DFT results

According to PBE0-D3(BJ), gaseous GaF3(OMe2) has a dipole moment of 5.91 D, a HOMO energy of -9.82 eV, a calculated HOMO-LUMO gap of 9.02 eV, a zero-point energy of 233.2 kJ/mol, a standard entropy at 298 K of 413 J/(mol K) and a harmonic wavenumber of the strongest infrared band of 698 cm-1.
At the scalar-relativistic r²SCAN level, an isolated pair of neutral Cr and Br atoms (lowest electronic state found, positive if the Br end is positive) shows a dipole moment (2 Å apart) of -3.28 D.